According to DFT-r2SCAN, a (111)-oriented surface of rock-salt TmAs (terminated by a half layer of Tm over As) has a γ_surf of 1.9 J/m2.

According to DFT-r2SCAN, a (131)-oriented surface of CuCa₅O₆ in C2/m (terminated by CuCa5O6 over CuCa5O6) has a γ_surf of 0.7 J/m2.

At the DFT-r2SCAN level, a (010)-oriented surface of InLa₂Si₂ in Pbam (terminated by La over Si) shows a γ_surf of 1.0 J/m2.

According to r2SCAN+rVV10, a (011)-oriented surface of UTe₄Br₅ in P-1 (terminated by Br over U) has a γ_surf of 0.3 J/m2.

At the DFT-r2SCAN level, a (100)-oriented surface of cubic Laves phase Pd₂Ca (terminated by a half layer of Ca over 2 Pd) shows a γ_surf of 1.2 J/m2.

At the DFT-r2SCAN level, a (010)-oriented surface of TiNaRbO₃ in C2/c (terminated by Rb over O) shows a γ_surf of 0.7 J/m2.

According to DFT-r2SCAN, a (0001)-oriented surface of Al₆AuY₂Si₄ in R-3m (terminated by Al over Si) has a γ_surf of 0.9 J/m2.

At the r2SCAN+rVV10 level, a (001)-oriented surface of InBiS₃ in Pnma (terminated by S over Bi) shows a γ_surf of 0.3 J/m2.

According to DFT-r2SCAN, a (110)-oriented surface of GaEr in Cmcm (terminated by Er over Ga) has a γ_surf of 1.6 J/m2.

According to r2SCAN+U, the (10-14) surface of rhombohedral FeF3 in R-3c (ending in F over FeF) has a γ_surf of 0.8 J/m2.

At the DFT-r2SCAN level, a (11-1)-oriented surface of TaCuO₃ in C2/m (terminated by Cu over O) shows a γ_surf of 0.8 J/m2.

According to DFT-r2SCAN, a (111)-oriented surface of AgCa₂Si₃ in Fmmm (terminated by 2 Si over 2 Ca) has a γ_surf of 1.0 J/m2.

According to DFT-r2SCAN, a (110)-oriented surface of NiSbS in P2₁3 (terminated by S over Ni) has a γ_surf of 0.7 J/m2.

According to DFT-r2SCAN, the (10-10) surface of Ag2GaAlO4 in P-3m1 (ending in AgO2 over GaAl) has a γ_surf of 0.9 J/m2.

According to DFT-r2SCAN, a (001)-oriented surface of Sr₂BN₂I in P2₁/m (terminated by N over B) has a γ_surf of 0.5 J/m2.

At the DFT-r2SCAN level, a (001)-oriented surface of In₇SrK₂ in Cmcm (terminated by K over In) shows a γ_surf of 0.3 J/m2.

According to DFT-r2SCAN, a (100)-oriented surface of PdY₂Si₃ in Fmmm (terminated by a half layer of Y over PdSi₃) has a γ_surf of 1.8 J/m2.

At the DFT-r2SCAN level, a (001)-oriented surface of CuZr₂Sb₃ in P-4m2 (terminated by Sb over Zr) shows a γ_surf of 0.7 J/m2.

At the r2SCAN+U level, a (101)-oriented surface of MnSr₂TeO₆ in I4/m (terminated by a half layer of Mn over O) shows a γ_surf of 1.2 J/m2.

According to DFT-r2SCAN, the (111) surface of Heusler ScPd2In in Fm-3m (ending in half a plane of In over Pd) has a γ_surf of 1.6 J/m2.

According to DFT-r2SCAN, the (10-14) surface of ZrTiN2 in R-3m (ending in ZrTiN2 over ZrTiN2) has a γ_surf of 1.5 J/m2.

At the r2SCAN+rVV10 level, a (001)-oriented surface of GaBa₂LiS₄ in P2₁/m (terminated by Ba over S) shows a γ_surf of 0.7 J/m2.

At the r2SCAN+rVV10 level, the (100) surface of Ag3TaTe2Se2 in Cmm2 (ending in Te over half a plane of Ag and AgTaSe2) shows a γ_surf of 0.4 J/m2.

According to DFT-r2SCAN, a (010)-oriented surface of Mo₄Y₂O₁₅ in P2₁/c (terminated by O over O, O, Mo, O and O) has a γ_surf of 0.6 J/m2.

According to DFT-r2SCAN, a (110)-oriented surface of V₄Mg₂O₉ in C2/c (terminated by a half layer of Mg₂O₃ over V₂O₃) has a γ_surf of 1.6 J/m2.

According to r2SCAN+rVV10, the (10-1) surface of C7H3NO4Pb in P21/c (ending in H (out of OH2) over O (out of CO), CH, C, O, half a plane of Pb2C4, O, C (out of CO), C, OH (out of OH2) and N) has a γ_surf of 0.3 J/m2.

At the DFT-r2SCAN level, a (101)-oriented surface of BiEu₂S₄ in Pnma (terminated by S over Bi and Eu) shows a γ_surf of 0.6 J/m2.

According to r2SCAN+rVV10, the (10-4) surface of BiN2F3 in P21/m (ending in 3 F (out of BiN2F3) over BiN2 (out of BiN2F3) and BiN2F3) has a γ_surf of 0.2 J/m2.

At the DFT-r2SCAN level, a (010)-oriented surface of Pd₅Te in C2/m (terminated by Pd₅Te over Pd₅Te) shows a γ_surf of 1.1 J/m2.

At the r2SCAN+rVV10 level, a (10-10)-oriented surface of γ-In₂Se₃ in P6₁ (terminated by Se over a half layer of Se, 2 In, a half layer of Se and Se) shows a γ_surf of 0.5 J/m2.

According to DFT-r2SCAN, the (10-10) surface of BaYZn3GaO7 in P63mc (ending in half a plane of O over BaYZn) has a γ_surf of 1.2 J/m2.

According to DFT-r2SCAN, a (11-20)-oriented surface of AlInBaF₆ in P3m1 (terminated by 2 F over BaInAlF₂) has a γ_surf of 0.3 J/m2.